Simulation summary

Crystal; Space group; Case; Functional; Remark; Result; lab value
short-circuited Ru(0001)/Hf0.5Zr0.5O2(111)/Ru(0001) capacitor with a polar Pca2_1 film; -; 6 cation planes thick, ordered alloy, hcp Ru strained to fit the film, abrupt single-domain model, polarization counted from cubic fluorite, with Ta in place of all the outermost cations and 1/2 O added for each outermost cation at its top interface; r2SCAN+rVV10; not checked against measurements; "up-minus-down polarization difference in n-type SBH, averaged over both electrodes -0.14 eV; energy difference between the two polarisation directions (upward minus downward) -0.45 J m⁻²; first-order estimate of the voltage applied to the top electrode for equal stability of both polarities 0.67 V"; -
N2O on clean β-Ga2O3(010); -; 0.73 intact molecules per nm²; r2SCAN+rVV10; the surface is metastable, as it has a lower form; "q_ads (Bader, net) 0.04 e; adsorption-induced change in vacuum level, ΔE_vac -0.42 eV"; -
β-Si3N4(0001) with 6.0 NH2 and 6.0 NH per nm²; -; "Hf atom (in C6H18HfN3; bonded to 3 N, and to 2 N of the surface) of the adsorbed product of the step N-Hf(NEtMe)3* + NH3 → N-Hf(NH2)(NEtMe)2* + HNEtMe (earlier: Hf(NEtMe)4 binds at N-H and loses NEtMe as HNEtMe), coverage 0.67 per nm²"; HSE06 ΔSCF on r2SCAN+rVV10 geometries; "its lab check passed, but had no case like this; its calibration, in a metal, may not carry over; the product may have lower forms; less sure for a transition metal in a compound"; Hf 4f7/2 core ionization energy (relative to the vacuum level of the surface with no adsorbate, calibrated using one experimental peak) 19.11 eV; -
(CH3)3CNH on Si-terminated Mo5Si3(110); -; -; optB88-vdW//rev-vdW-DF2; the same calculation in rev-vdW-DF2 missed its lab check; formation energy referenced to gas-phase CH4, NH3 and H2 1.13 eV; -
SiH(NMe2)3 adsorbed on bare Co(0001); -; coverage 1.19 per nm², intact; rev-vdW-DF2; "the same calculation in r2SCAN+rVV10 missed its lab check; at best metastable, as a reacted form is lower in r2SCAN+rVV10"; adsorption energy (negative if bound) -1.17 eV; -
Si (silicon); -; Cd at a substitutional site, charge +1, spin 3/2, about Td symmetry, nucleus: Si with 3 Si at 2.33 Å and 1 Cd at 2.58 Å, 2.58 Å from the atom with the most spin, mean of 4 alike; HSE; -; "net unpaired spin inside the atomic Voronoi polyhedron 0.302 electrons; spin-up minus spin-down s occupation in the atom's PAW sphere 0.008 electrons; p-orbital spin population in the atom's PAW sphere 0.119 electrons; d-projected spin magnetization within the atom's PAW sphere 0.004 electrons"; -
InGaZnO4 (amorphous, low density, 5.53 g/cm³); -; "O vacancy (charge +1; the missing O was bonded to 1 In, 1 Ga and 1 Zn; nearest metals In at 2.3 Å, Zn at 2.3 Å, Ga at 2.6 Å, Zn at 3.2 Å and Zn at 3.4 Å)"; HSE; "not checked against measurements; a learned potential made the glass; it may ionize in a larger cell"; energy relative to the average of the two neighboring charge states (positive if this form is never stable) 0.00 eV; -
aqueous equilibrium [Fe(CN)5(H2O)]²⁻ + CN⁻ ⇌ [Fe(CN)6]³⁻ + H2O; -; ligand, in any protonation state: cyanide; PBE0-D3(BJ)/SMD//B3LYP-D4 with 12 explicit outer waters; "the same calculation in ωB97M-V/SMD missed its lab check; the method's mean absolute error on like measurements is 2.2 log units"; log10 of the complex formation constant at 25 °C 9.0; -
gas-phase reaction Ru(cyclo[CHCHCHCHN])(EtCp) + Si(NH2)4 → Ru(NHSi(NH2)3)(EtCp) + cyclo[CHCHCHCHNH]; -; "second reactant: a molecular model of an amino group; surface modeled: silicon nitride"; r2SCAN-D4//ωB97X-D3(BJ); "not checked against measurements; the new group bends back onto the metal, which a surface may not allow"; Δ_rH(298 K) 98.8 kJ mol⁻¹; -
elementary step TaNI4* → TaNI3* + I* on the N-terminated (10-11) surface of ε-phase TaN; -; -; optB88-vdW//rev-vdW-DF2; this method puts whole depositions too far uphill; ΔE_r (each adsorbed species calculated separately) -1.19 eV; -
amorphous SiO2 with 4.1 OH per nm²; -; "reaction O-H* + RuO4 → O-RuO3(OH)* at a full inhibitor layer of butyltrihydroxysilane (bound by Si(nBu)(OH)3 + H* → SiC4H11O2* + H2O; 2.8 per nm²), less one molecule per cell,, 1.45 nm² cell, gas at 10 Pa"; transition-state theory on HSE06-D3(BJ)//r2SCAN+rVV10; "not checked against measurements; one patch of a glass that a learned potential made; the slab has a lower form; with estimated vibrations"; log10[k(250 °C)/s⁻¹] for the adsorbed precursor state reacting -1.7; -
magnesium substituting for copper at the (211) twin boundary in θ-CuAl2; -; one Cu atom replaced by solute per 0.74 nm² of GB, 0.5 Å from the boundary plane; r²SCAN; "not checked against measurements; a lower, rearranged form isn't counted"; segregation energy E_seg (zero: solute substituting in bulk CuAl2, negative: bound) -0.16 eV; -
amorphous Al2O3 with 7.2 OH/nm²; -; "reaction [C6H6N]* + MoCp2H2 → H* + [C6H6N]MoH(C5H5)2 (MoCp2H2 = bis(cyclopentadienyl)dihydridomolybdenum) at a full inhibitor layer of aniline (bound by aniline + OH* → C6H6N* + H2O; 4.5 per nm²), less one molecule per cell,, 1.11 nm² periodic slab, gas held at 10 Pa"; transition-state theory on optB88-vdW//r2SCAN+rVV10; "not checked against measurements; from a constrained structure, not a true saddle; one patch of a glass that a learned potential made; the slab has a lower form; with estimated vibrations"; "common logarithm of the net per-site reaction rate in s⁻¹ at 150 °C, competition from other reactions ignored -25.0; common logarithm of the net per-site reaction rate in s⁻¹ at 250 °C, competition from other reactions ignored -20.4; common logarithm of the net per-site reaction rate in s⁻¹ at 350 °C, competition from other reactions ignored -17.2"; -
polar Pca2₁ Hf0.5Zr0.5O2 with cation-site fractions of 6.25% Al and 6.25% Ta; -; Hf14Zr14Al2Ta2O64 SQS (one configuration), (001) film, in-plane strain -2% biaxial, single domain, long axis labelled 1, polarization axis labelled 3 with its sense taken from the fluorite parent; r2SCAN+rVV10; not checked against measurements; "stiffness tensor element c11 442 GPa; stiffness tensor element c22 400 GPa; stiffness tensor element c33 410 GPa; stiffness tensor element c23 151 GPa; stiffness tensor element c13 132 GPa; stiffness tensor element c12 189 GPa"; -
amorphous In-Ga-Zn-O (In:Ga:Zn = 3:1:2); -; "Zn atom (bonded to 4 O; 3.22 Å from the defect) at an O vacancy holding one H (charge +1; as H on metal; the missing O was bonded to 3 In and 1 Ga; nearest metals In at 2.0 Å, In at 2.2 Å, In at 2.3 Å, Ga at 2.8 Å and Zn at 3.2 Å)"; HSE06 on r2SCAN geometries; "such values missed their lab check; a learned potential made the glass"; ⁶⁷Zn quadrupole coupling constant (C_Q) 13.2 MHz; -
amorphous indium zinc oxide with an atomic In:Zn ratio of 2:1; -; "O atom (bonded to 2 In and 1 Zn; 3.58 Å from the defect) at an O vacancy holding one H (charge +1; as H on metal; the missing O was bonded to 3 In; nearest metals In at 1.8 Å, In at 2.1 Å, In at 3.5 Å, In at 3.6 Å and In at 3.6 Å)"; HSE06 on r2SCAN geometries; "such values missed their lab check; a learned potential made the glass; includes a lasting rearrangement of the glass"; oxygen-17 quadrupolar coupling C_Q 5.51 MHz; -
one H2 molecule interacting with a free-standing graphene sheet with a ring hexavacancy whose 6 edge atoms are each bonded to one H atom; -; -; rev-vdW-DF2 on r2SCAN+rVV10 geometries; "r2SCAN+rVV10 missed its lab check on the few such cases measured; partly strain, at r2SCAN+rVV10's lattice constant"; "permeation transition-state energy relative to the gas phase 0.62 eV; permeation barrier from the physisorbed state 0.69 eV"; -
TiN(111), with a full layer of O in the places of the next N, after adsorbing 12.9 Cl per nm²; -; 0.93 nm² cell; r2SCAN+rVV10; a rebuilt layer, which a real surface needn't reach; "Q_Bader (mean, before modification) of surface Ti that ends up bonded to 1 added Cl 2.09 e; average Bader charge on surface Ti atoms with 1 added Cl, after surface modification 2.12 e; mean length of the intact back bonds to N, O before the modification (surface Ti bonded to 1 Cl of the added atoms) 2.058 Å; mean length of the intact back bonds to N, O after the modification (surface Ti bonded to 1 Cl of the added atoms) 2.091 Å"; -
wurtzite BeO; P63mc; B on Be's site, charge -1, B relaxed off the site, no free-carrier scattering, 1e20 defects/cm³, 300 K, relaxation-time approximation; PBEsol (partly with r2SCAN force constants) + T-matrix and Boltzmann transport; "the same calculation in r2SCAN missed its lab check on dopants that give free carriers; the defect's scattering is probably a little low"; "phonon frequency f_50 at 50% of the accumulated κ_ph 7.9 THz; Λ_ph at 50% cumulative κ_ph 36 nm"; -
bare tungsten(110); -; "Mo(CO)6 adsorbed on a full inhibitor layer of trichloro(propyl)silane (bound by Si(nPr)Cl3 → SiC3H7* + 3 Cl*; 1.3 per nm²), less one molecule per cell,, slab cell with a surface area of 1.48 nm²"; r2SCAN+rVV10; the adsorbed molecule has taken so much charge that it has all but reacted; "shortest C–W distance between the molecule and the surface (C in the molecule, W in the surface) 2.01 Å; shortest O–W distance between the molecule and the surface (O in the molecule, W in the surface) 2.00 Å; precursor Mo height relative to the top of the undisturbed layer (highest heavy atom) -1.9 Å; total Bader charge of the adsorbed molecule -3.66 e"; -
Ni2Si (dinickel silicide); Pnma; (101) face, outer planes as cut: Ni/Ni/Ni/Si at depths of 0.0/0.1/0.4/0.7 Å, axes: 5.0 × 3.7 × 7.0 Å; r2SCAN+rVV10//rev-vdW-DF2; not checked against measurements; work function φ 4.53 eV; Ni2Si (Pnma): work function = 4.94 eV
the gas-phase dissociation WHF2⁺ → WF2⁺ + H; -; -; ωB97M-V//ωB97X-D3(BJ); not checked against measurements; ΔE of dissociation at 0 K 2.96 eV; -
bare Ru(0001); -; "reaction Hf(NEtMe)4 → C12H31HfN4* + H* (by C-H scission; Hf(NEtMe)4 = tetrakis(ethylmethylamido)hafnium) at a full inhibitor layer of 3-hexyne (bound by hexyne → C6H9* + ½ H2; 3.2 per nm²), 1.57 nm² cell, gas at 10 Pa"; transition-state theory on optB88-vdW//r2SCAN+rVV10; "not checked against measurements; assumes that the H is carried off; with estimated vibrations"; "common logarithm of the net per-site reaction rate in s⁻¹ at 150 °C, competition from other reactions ignored -18.7; common logarithm of the net per-site reaction rate in s⁻¹ at 250 °C, competition from other reactions ignored -16.5; common logarithm of the net per-site reaction rate in s⁻¹ at 350 °C, competition from other reactions ignored -14.9"; -
a shorted capacitor of tetragonal (P4mm) KNbO3 (001) between NiO2-ended LaNiO3(001) electrodes; -; 17 cation planes thick, ending in KO, cubic perovskite LaNiO3 strained to fit the film, abrupt single-domain model, planes counted from the interface that the polarization points away from; r2SCAN+rVV10; not checked against measurements; "polar cation–anion off-centring along the film normal in cation layer 13 0.07 Å; polar cation–anion off-centring along the film normal in cation layer 14 0.12 Å; polar cation–anion off-centring along the film normal in cation layer 15 0.07 Å; polar cation–anion off-centring along the film normal in cation layer 16 0.13 Å; polar cation–anion off-centring along the film normal in cation layer 17 0.10 Å"; -
SiHCl2* → SiCl2* + H* on the Si-terminated CoSi2(111) surface; -; -; optB88-vdW//rev-vdW-DF2; the same calculation in rev-vdW-DF2 missed its lab check; forward activation barrier from the adsorbed reactant 0.40 eV; -
SrTiO3 in its perovskite form; -; (110) film at 0% biaxial strain, space group Cm, pseudocubic axes a ≤ b, single domain at 0 K and fixed strain; DFT-LDA; "the same calculation in r2SCAN+rVV10 missed its lab check; functionals disagree on how polar it is; the cell is polar, so this may be a frozen ferroelectric's response; its symmetry isn't settled; r2SCAN+rVV10 missed a lab check of how strain shifts anatase's soft mode; omits the quantum motion that keeps real SrTiO3 non-polar"; "out-of-plane polarization change ΔP_⊥ under a field of 1 MV/cm applied in the softer sense 21.10 μC cm⁻²; out-of-plane energy storage density at 1 MV/cm (softer polarity) 7.86 J/cm³"; -
sinoite (disilicon dinitride oxide); -; diffusion of interstitial Al, path: the lowest for long-range travel along one line, charge +1; GGA-PBEsol; not checked against measurements; "migration energy barrier 0.51 eV; migration volume (positive if pressure raises the barrier) -0.4 Å³; rate of change of the diffusion barrier with equibiaxial tensile strain in the (001) plane -43 meV/%; change in migration barrier per unit tensile strain, uniaxial stress along [100] 7 meV/%"; -
BN (boron nitride); F-43m; Zn on the B site, 1 × 10^20 defects per cm^3, each with charge +1 and 2 unpaired electrons, no phonon scattering by free carriers; PBEsol (partly with r2SCAN force constants) + T-matrix and Boltzmann transport; "the same calculation in r2SCAN missed its lab check on dopants that give free carriers; the defect's scattering is probably a little low; leaves out scattering by the defect's spin or reorientation; rough, as its spin state depends on the k-points"; lattice thermal conductivity at 300 K with defect scattering from force-constant changes only 384 W/m-K; -
previously adsorbate-free (110) face of rutile-structure SnO2 in which 2 chlorine atoms take the place of each of 3.1 oxygen atoms per nm²; -; reaction O(surface) + Cl2(g) → 2 Cl(surface) + 1/2 O2(g), A = 1.29 nm² per surface cell; rev-vdW-DF2//r2SCAN+rVV10; "not checked against measurements; sensitive to the slab's thickness"; mean energy of reaction for building up this coverage from zero -1.09 eV; -
cuprite (cuprous oxide); -; Na interstitial, optimal growth conditions for doping, Na at -1.89 eV on a chemical-potential scale where the pure element is 0; r2SCAN with HSE06 band edges; "a lower state may be missing; the defect may not keep this charge in a larger cell; not checked against measurements"; formation energy E_f of the defect with charge -1 for a Fermi level at the top of the valence band 5.10 eV; -
Sn at the Σ7 (321)[-111] symmetric tilt grain boundary in bcc Mo; -; one solute atom per 0.93 nm²; GGA-PBEsol; the same calculation in r2SCAN missed its lab check; min E_seg vs. substitutional solute in bulk Mo (E_seg < 0: segregation favored) -0.91 eV; -
chlorinated monoclinic HfO2(-111), with 9.2 Cl per nm²; -; reaction Hf* + 4 Cl* + 2 Hhfac(g) → Hf vacancy + HfCl2(hfac)2(g) + 2 HCl(g) at a top Hf atom (originally bonded to 4 O and 3 Cl), 1.31 nm² cell; HSE06-D3(BJ)//r2SCAN+rVV10; "r2SCAN+rVV10 missed its lab check on which materials etch; includes the strain of a crowded layer; may include a rearrangement of the surface"; energy change of the overall reaction per etched atom 1.22 eV; -